PBEsol ΔSCF on r2SCAN+rVV10 geometries run on clean (110) surface of RuAl, surface Ru atom (bonded to H, 6 Al and 4 Ru; 0.1 Å above the adsorbate-free surface's top heavy atom) beside reacted SiH(NMe2)3 (split into C6H18N3Si (on Ru) and H (on Ru)), coverage = 1.00/nm2 (remark: its lab check passed, but had no case like this; its calibration, in a metal, may not carry over; other products may be lower) finished: core-level Ru 3d5/2 binding energy (from the Fermi level, calibrated to one measured line) = 278.59 eV
PBEsol ΔSCF on r2SCAN+rVV10 geometries run on 0.25 ML O(hcp)/Ru(0001)-(2×2), surface Ru atom (bonded to 9 Ru, and to F of the adsorbate; 1.2 Å below the adsorbate-free surface's top heavy atom) beside intact adsorbed TaF5, coverage = 0.99/nm2 (remark: its lab check passed, but had no case like this) finished: core-level Ru 3d5/2 binding energy (from the Fermi level, calibrated to one measured line) = 279.74 eV, core-level Ru 3d5/2 binding-energy shift (relative to the substrate's own line) = -0.25 eV